Computed values

| Compound | Space group | System | Functional | Remark | Result |
|---|---|---|---|---|---|
| N_O defect in a-Ga-Zn-O (Ga/Zn = 5/1) | - | n-type limit (EF at the CBM), references ½N2 and ½O2 | HISS | a learned potential made the glass; not checked against measurements, and a related check on crystals missed; a single hole may be bound too weakly | standard deviation over sites of the formation energy (charge 0) 0.18 eV |
| Mo at the coincidence boundary between Rh (111) and hexagonal wurtzite AlN (000-1) terminated by N | - | solute coverage 1 atom per 0.75 nm², 4:3 coincidence cell, 30° rotation, AlN strained -0.1% and -0.1% | r²SCAN | this method missed its lab check; an idealized interface, with no sites tried inside the AlN | Rice-Wang change in the work of separation per solute atom (negative if embrittling) (solute on the Rh fracture surface) -0.11 eV; change in the work of separation per area (solute on the Rh fracture surface) -0.02 J/m² |
| ordered Hf0.5Zr0.5O2 | #7 | N–Ta complex (N_O–Ta_Hf), polar orthorhombic phase, Hf and Zr in alternate (001) planes, charge -1, spin 1/2, on the O site with 2 Hf and 2 Zr at a mean 2.19 Å, about C1 symmetry, nucleus: Hf with 7 O at 2.03 to 2.29 Å, 3.82 Å from the atom with the most spin | PBEsol on HSE06 geometries | hardly checked against measurements for such a metal; the isotropic part lacks core polarization | isotropic ¹⁷⁷Hf hyperfine coupling a 0.90 MHz; axial ¹⁷⁷Hf hyperfine coupling b (A∥ = a + 2b) 0.53 MHz |
| monoclinic InGaZnO4 | #10 | Mg–W complex (Mg_Zn–W_In), Ga and Zn ordered in rows, charge +2, spin 1/2, on the In site with 6 O at a mean 2.19 Å, about C1 symmetry, nucleus: In with 6 O at 2.13 to 2.31 Å, 3.33 Å from the atom with the most spin | DD-PBE0 on HSE06 geometries | sensitive to the k-mesh | quadrupole coupling eQVzz/h of ¹¹⁵In 155 MHz; net spin on the atom (in its Voronoi cell) 0.001 electrons |